Crystal	Symmetry	System	Functional	Remark	Result
gaseous RuH2	-	name: ruthenium dihydride	binary-encounter-Bethe (BEB) theory on Hartree-Fock orbitals with an ωB97M-V threshold	not checked against measurements; Hartree-Fock's electronic state may differ from DFT's	total electron ionization cross section at 10 eV 0.225 Å²; total electron ionization cross section at 12 eV 0.742 Å²; total electron ionization cross section at 15 eV 2.03 Å²; total electron ionization cross section at 20 eV 3.77 Å²; total electron ionization cross section at 30 eV 5.72 Å²; total electron ionization cross section at 50 eV 6.97 Å²
model SiOCH: methylated a-SiO2, 2.8 Si-CH3 nm⁻², 1.4 OH nm⁻²	-	dichlorodimethylsilane adsorbed, 1.45 nm² surface unit cell	r2SCAN+rVV10	not checked against measurements; one patch of a glass that a learned potential made; the slab may have a lower form	molecular adsorption energy (negative if bound) -0.59 eV
a-In–Ga–Zn–O with cation ratio In:Ga:Zn = 4:1:1	-	O atom (bonded to 2 In and 1 Ga; 2.43 Å from the defect) at an O vacancy (charge +2; the missing O was bonded to 3 In and 1 Ga; nearest metals In at 2.2 Å, In at 2.4 Å, Ga at 2.6 Å, In at 2.8 Å and In at 3.8 Å)	DFT (r2SCAN)	such values missed their lab check; a learned potential made the glass	C_Q (e²qQ/h) of ¹⁷O 5.82 MHz; EFG asymmetry parameter η 0.31
regular C-C bond with added 2 H near the interface of SiO2 on the polar faces of 4H-SiC (model 4)	-	d = 1.1 Å into 4H-SiC, interface 1: SiO2/Si-face 4H-SiC(0001)	DFT (r2SCAN)	one site in one model; the defect moves or rebonds away from this site; not checked against measurements	total detachment energy of 2 H to free atoms at unchanged charge state +2 5.35 eV; total detachment energy of 2 H to free atoms at unchanged charge state +1 5.44 eV; total detachment energy of 2 H to free atoms at unchanged charge state 0 4.75 eV; binding energy (positive if bound) relative to 2 free H atoms (Fermi level at the VBM of 4H-SiC) 4.75 eV; binding energy (positive if bound) relative to 2 free H atoms (Fermi level at mid-gap of 4H-SiC) 4.75 eV; binding energy (positive if bound) relative to 2 free H atoms (Fermi level at the CBM of 4H-SiC) 4.75 eV
pristine (100) face of TiN	-	ordered monolayer of the thiol C2H6S (R-SH → RS* + ½ H2, R = ethyl), coverage 3.2 molecules nm⁻², 2 per surface cell	optB88-vdW on rev-vdW-DF2 geometries	this kind of calculation missed its lab check; such changes were mostly too negative; noisy by about 0.05 eV	work function change upon coating 0.79 eV
w-aluminum nitride	-	carbon at the nitrogen position, net spin moment: 0 μB for charge +5, 1 μB for charge +4, metastable defect configuration for charge +4	hybrid DFT (HSE06)	it has rearranged away from the named sites; an unsure charge correction; such barriers missed their lab check, and real ones can be far lower	hole capture barrier E_b (classical, CCD, initial charge state q = +4) 0.10 eV; nonradiative hole capture barrier in the Marcus approximation, charge state +4 before capture 0.10 eV
4H-silicon carbide	P63mc	oxygen at the carbon position paired with oxygen at the carbon position, 4H polytype, charge 0, C1 symmetry, local vibrational mode: the highest of 2, mainly a stretch of Si-O	DFT (r2SCAN)	may lie within the host's longitudinal optical band	change in harmonic vibrational wavenumber when oxygen-18 replaces both oxygen-16 atoms of the defect -13.0 cm^-1; isotope shift of the harmonic wavenumber (¹³C in place of ¹²C at a nearby C) -20.0 cm-1
reaction [Co(H2O)6]²⁺(aq) + Cl⁻(aq) ⇌ [CoCl(H2O)5]⁺(aq) + H2O	-	-	LC-ωPBE-D3(BJ)/SMD//B3LYP-D4 with no outer waters	the same calculation in ωB97M-V/SMD missed its lab check; the method's mean absolute error on like measurements is 8.8 log units	log10 of the complex formation constant at 25 °C 8.0
P42/nmc-phase ZrO2 whose cation sites are 18.8% Al and whose O sites are 4.69% vacant, the vacancies compensating the dopant	-	zero stress, one Zr26Al6O61 special quasirandom structure (SQS)	DFT (r2SCAN)	the same calculation in r2SCAN+rVV10 missed its lab check; the polar phase is strongly distorted; the tetragonal cell is distorted, and is tetragonal only on average	ΔE relative to the polar Pca2_1 phase -84.4 meV per formula unit
amorphous In-Ga oxide (In:Ga = 1:1)	-	Ga atom (bonded to 6 O; to 5 O without the defect; 2.96 Å from the defect) at interstitial H (charge +1; as a hydroxyl; nearest metals In at 2.6 Å, Ga at 2.8 Å, In at 2.8 Å, Ga at 3.0 Å and Ga at 3.0 Å)	DFT (r2SCAN)	such values missed their lab check; a learned potential made the glass	gallium-71 quadrupolar coupling C_Q -7.0 MHz; EFG asymmetry parameter η 0.77
gaseous ZrCl2Br	-	name: bromodichlorozirconium	binary-encounter-Bethe (BEB) theory on Hartree-Fock orbitals with an ωB97M-V threshold	not checked against measurements; Hartree-Fock's electronic state may differ from DFT's	Maxwellian-averaged ionization rate coefficient at an electron temperature of 2 eV 4.1e-16 m³/s; Maxwellian-averaged ionization rate coefficient at an electron temperature of 3 eV 3.2e-15 m³/s; Maxwellian-averaged ionization rate coefficient at an electron temperature of 5 eV 2.1e-14 m³/s; Maxwellian-averaged ionization rate coefficient at an electron temperature of 10 eV 1e-13 m³/s
a polycrystalline CsCl-type RhAl interconnect line with a 1 nm nonconducting liner	-	trench twice as deep as wide, 295 K, diffuse walls, grain length three times the conductor's width	r2SCAN + a Boltzmann-Landauer line model	not checked against measurements; some of the line model's inputs missed their lab checks; the grain boundaries' resistance may not be converged	resistance per length, 12 nm wide trench 1360 Ω/μm